[r2SCAN meta-GGA] RuGdO₄ (space group C2/c): Ru–O nearest-neighbor distance = 1.85 Å, Gd–O nearest-neighbor distance = 2.27 Å
[r2SCAN meta-GGA] OsCoCe (space group Imma): shortest Co–Co bond length = 2.58 Å, shortest Os–Os bond length = 2.58 Å, Ce–Co nearest-neighbor distance = 3.03 Å
[r2SCAN meta-GGA] PtSr₂O₄ (space group Cmce): Pt–O nearest-neighbor distance = 2.02 Å, Sr–O nearest-neighbor distance = 2.44 Å
[r2SCAN meta-GGA] MgNb4Se8 (space group C2/m): Nb–Se nearest-neighbor distance = 2.54 Å, Mg–Se nearest-neighbor distance = 2.66 Å
[r2SCAN meta-GGA] Ag3Al (space group Pmmn): Ag–Al nearest-neighbor distance = 2.83 Å, shortest Ag–Ag bond length = 2.84 Å
[r2SCAN+U] Ra₂NpO₁₀P₂ (space group C2/m): P–O nearest-neighbor distance = 1.51 Å, Np–O nearest-neighbor distance = 1.77 Å, Ra–O nearest-neighbor distance = 2.73 Å
[r2SCAN meta-GGA] SnZn₂Rh₃ (space group P3̄m1): Rh–Zn nearest-neighbor distance = 2.58 Å, Rh–Sn nearest-neighbor distance = 2.65 Å
[r2SCAN meta-GGA] RbPaN2 (space group R-3m): Pa–N nearest-neighbor distance = 2.32 Å, Rb–N nearest-neighbor distance = 3.13 Å
[r2SCAN meta-GGA] Zr₂As (space group P6̄2m): Zr–As nearest-neighbor distance = 2.68 Å
[r2SCAN+rVV10] LiSrPuTe3 (space group P21/m): Li–Te nearest-neighbor distance = 2.75 Å, Pu–Te nearest-neighbor distance = 3.11 Å, Sr–Te nearest-neighbor distance = 3.37 Å
[r2SCAN+rVV10] CaGa2Bi2 (space group R-3m): shortest Ga–Ga bond length = 2.43 Å, Ga–Bi nearest-neighbor distance = 2.78 Å, Ca–Bi nearest-neighbor distance = 3.27 Å
[r2SCAN meta-GGA] Cu₃La (space group Pnma): shortest Cu–Cu bond length = 2.49 Å, La–Cu nearest-neighbor distance = 2.88 Å
[r2SCAN meta-GGA] sodium bis(oxalate)borate (space group Cmcm): C–O nearest-neighbor distance = 1.21 Å, B–O nearest-neighbor distance = 1.47 Å, Na–O nearest-neighbor distance = 2.47 Å
[r2SCAN meta-GGA] Ru₄MgY₅ (space group P4/mmm): Y–Ru nearest-neighbor distance = 2.87 Å, shortest Mg–Mg bond length = 3.42 Å
[r2SCAN+rVV10] BiAgBa (space group P6̄m2): Ag–Bi nearest-neighbor distance = 2.83 Å, Ba–Ag nearest-neighbor distance = 3.70 Å
[r2SCAN meta-GGA] Ag₂Br₂F (space group Pnma): Ag–F nearest-neighbor distance = 2.17 Å, Ag–Br nearest-neighbor distance = 2.61 Å